CdInSbSe [R3m] by PET-OMAD-S (machine-learned potential) -> K_0 44 GPa
cubic Cs₂KAlCl₆ [Fm3̄m, cubic] by DFT (r2SCAN) -> lowest ω_opt(Γ) (< 0 if imaginary) 32.81 1/cm, direction-averaged optical dielectric constant 2.593, isotropically averaged refractive index n(λ → ∞) 1.610, linear birefringence (e-ray index minus o-ray index) 0.000
tetragonal Nb₂IrRh [P4/mmm, tetragonal] by SevenNet-0 (machine-learned potential) -> K_0 238 GPa
monoclinic SrH₄O₂BrCl [Cm, monoclinic] by hybrid DFT (HSE06) (remark: doubtful: it relaxed to a cell whose proportions differ from the given one's by over 8%) -> harmonic mean of the directional hole effective masses 2.700 m_e, mixing energy relative to SrH₄O₂Br₂ and SrH₄O₂Cl₂ in the C2/m structure 1.500 meV/atom
tetragonal Ta₂W [P4/nmm, tetragonal] by hybrid DFT (HSE06) -> V/N 17.3 Å^3/atom
tetragonal CaCoMnGe₂ [I4̄m2, tetragonal], ε_biax = +1.5% in the (001) plane, all other strains zero by DFT (r2SCAN) -> magnetic moment per atom 0.97 μ_B/atom
trigonal GaIn₃As₃Sb [P3m1, trigonal] by DFT (PBEsol) -> E_form -0.14 eV per atom
trigonal In₇Sn₂ [P3̄1m, trigonal], under biaxial strain of +0.8% in the (112̄0) plane by hybrid DFT (HSE06) -> lowest ω_opt(Γ) (< 0 if imaginary) 29.61 1/cm